Calculated properties

r2SCAN+U run on AgCoF6 (P-1) (remark: without scattering by spins) finished: BTE-calculated LTC along the a axis at 300 K using r2SCAN+U = 4.24 W/(m K), b-axis κ_L at 300 K from the phonon BTE with r2SCAN+U = 2.86 W/(m K), lattice thermal conductivity along the c axis at 300 K (BTE, r2SCAN+U) = 5.62 W/(m K), lattice thermal conductivity along the most conductive direction at 300 K (BTE, r2SCAN+U) = 5.66 W/(m K), r2SCAN+U BTE mean phonon thermal conductivity at 300 K neglecting phonon-isotope scattering = 3.86 W/(m K)
r2SCAN+U run on Ti2VO4 (Fdd2) (remark: without scattering by spins) finished: BTE-calculated LTC along the a axis at 300 K using r2SCAN+U = 9.66 W/(m K), b-axis κ_L at 300 K from the phonon BTE with r2SCAN+U = 8.41 W/(m K), lattice thermal conductivity along the c axis at 300 K (BTE, r2SCAN+U) = 12.86 W/(m K), lattice thermal conductivity along the most conductive direction at 300 K (BTE, r2SCAN+U) = 12.86 W/(m K), r2SCAN+U BTE mean phonon thermal conductivity at 300 K neglecting phonon-isotope scattering = 10.37 W/(m K)
r2SCAN+U run on calcium manganese fluoride CaMnF6 (R-3, no. 148) (remark: without scattering by spins) finished: BTE-calculated LTC along the a axis at 300 K using r2SCAN+U = 1.51 W/(m K), b-axis κ_L at 300 K from the phonon BTE with r2SCAN+U = 1.51 W/(m K), lattice thermal conductivity along the c axis at 300 K (BTE, r2SCAN+U) = 2.19 W/(m K), lattice thermal conductivity along the most conductive direction at 300 K (BTE, r2SCAN+U) = 2.19 W/(m K), r2SCAN+U BTE mean phonon thermal conductivity at 300 K neglecting phonon-isotope scattering = 1.74 W/(m K)
r2SCAN+U run on nickel oxide Ni6O7 (P-1, no. 2) (remark: without scattering by spins) finished: BTE-calculated LTC along the a axis at 300 K using r2SCAN+U = 10.34 W/(m K), b-axis κ_L at 300 K from the phonon BTE with r2SCAN+U = 10.31 W/(m K), lattice thermal conductivity along the c axis at 300 K (BTE, r2SCAN+U) = 8.34 W/(m K), lattice thermal conductivity along the most conductive direction at 300 K (BTE, r2SCAN+U) = 10.49 W/(m K), r2SCAN+U BTE mean phonon thermal conductivity at 300 K neglecting phonon-isotope scattering = 9.83 W/(m K)
r2SCAN+U run on glaserite-type Na3Fe(PO4)2 (remark: without scattering by spins) finished: BTE-calculated LTC along the a axis at 300 K using r2SCAN+U = 2.02 W/(m K), b-axis κ_L at 300 K from the phonon BTE with r2SCAN+U = 1.89 W/(m K), lattice thermal conductivity along the c axis at 300 K (BTE, r2SCAN+U) = 1.62 W/(m K), lattice thermal conductivity along the most conductive direction at 300 K (BTE, r2SCAN+U) = 2.13 W/(m K), r2SCAN+U BTE mean phonon thermal conductivity at 300 K neglecting phonon-isotope scattering = 1.85 W/(m K)
r2SCAN+U run on titanium vanadium oxide TiVO3 (R3c, no. 161) (remark: without scattering by spins) finished: BTE-calculated LTC along the a axis at 300 K using r2SCAN+U = 14.05 W/(m K), b-axis κ_L at 300 K from the phonon BTE with r2SCAN+U = 14.05 W/(m K), lattice thermal conductivity along the c axis at 300 K (BTE, r2SCAN+U) = 16.82 W/(m K), lattice thermal conductivity along the most conductive direction at 300 K (BTE, r2SCAN+U) = 16.82 W/(m K), r2SCAN+U BTE mean phonon thermal conductivity at 300 K neglecting phonon-isotope scattering = 15.05 W/(m K)
r2SCAN+U run on magnesium vanadium oxide Mg4VO5 (C2/m, no. 12), temperature: 300 (remark: without scattering by spins) finished: BTE-calculated LTC along the a axis at 300 K using r2SCAN+U = 27.57 W/(m K), lattice thermal conductivity along the c axis at 300 K (BTE, r2SCAN+U) = 25.74 W/(m K)
r2SCAN+U run on NiTiO3 (R3c) (remark: without scattering by spins) finished: BTE-calculated LTC along the a axis at 300 K using r2SCAN+U = 13.29 W/(m K), b-axis κ_L at 300 K from the phonon BTE with r2SCAN+U = 13.29 W/(m K), lattice thermal conductivity along the c axis at 300 K (BTE, r2SCAN+U) = 13.41 W/(m K), lattice thermal conductivity along the most conductive direction at 300 K (BTE, r2SCAN+U) = 13.41 W/(m K), r2SCAN+U BTE mean phonon thermal conductivity at 300 K neglecting phonon-isotope scattering = 13.50 W/(m K)
r2SCAN+U run on LiNiSbO4 (Imma, no. 74) (remark: without scattering by spins) finished: BTE-calculated LTC along the a axis at 300 K using r2SCAN+U = 13.10 W/(m K), b-axis κ_L at 300 K from the phonon BTE with r2SCAN+U = 20.93 W/(m K), lattice thermal conductivity along the c axis at 300 K (BTE, r2SCAN+U) = 13.26 W/(m K), lattice thermal conductivity along the most conductive direction at 300 K (BTE, r2SCAN+U) = 20.93 W/(m K), r2SCAN+U BTE mean phonon thermal conductivity at 300 K neglecting phonon-isotope scattering = 16.05 W/(m K)
r2SCAN+U run on calcium nickel oxide Ca2Ni3O8 (C2/m, no. 12) finished: BTE-calculated LTC along the a axis at 300 K using r2SCAN+U = 15.19 W/(m K), b-axis κ_L at 300 K from the phonon BTE with r2SCAN+U = 21.10 W/(m K), lattice thermal conductivity along the c axis at 300 K (BTE, r2SCAN+U) = 23.46 W/(m K), lattice thermal conductivity along the most conductive direction at 300 K (BTE, r2SCAN+U) = 23.61 W/(m K), phonon mean free path at 50% cumulative lattice thermal conductivity at 300 K (BTE, r2SCAN+U) = 72.4 nm, r2SCAN+U BTE mean phonon thermal conductivity at 300 K neglecting phonon-isotope scattering = 20.24 W/(m K)
r2SCAN+U run on V2Si4O11 (P-1) (remark: without scattering by spins) finished: BTE-calculated LTC along the a axis at 300 K using r2SCAN+U = 3.50 W/(m K), b-axis κ_L at 300 K from the phonon BTE with r2SCAN+U = 2.71 W/(m K), lattice thermal conductivity along the c axis at 300 K (BTE, r2SCAN+U) = 3.20 W/(m K), lattice thermal conductivity along the most conductive direction at 300 K (BTE, r2SCAN+U) = 3.59 W/(m K), r2SCAN+U BTE mean phonon thermal conductivity at 300 K neglecting phonon-isotope scattering = 3.02 W/(m K)
r2SCAN+U run on La3FeO6 (Cmc21) (remark: without scattering by spins) finished: BTE-calculated LTC along the a axis at 300 K using r2SCAN+U = 2.93 W/(m K), b-axis κ_L at 300 K from the phonon BTE with r2SCAN+U = 2.50 W/(m K), lattice thermal conductivity along the c axis at 300 K (BTE, r2SCAN+U) = 3.95 W/(m K), lattice thermal conductivity along the most conductive direction at 300 K (BTE, r2SCAN+U) = 3.95 W/(m K), r2SCAN+U BTE mean phonon thermal conductivity at 300 K neglecting phonon-isotope scattering = 3.13 W/(m K)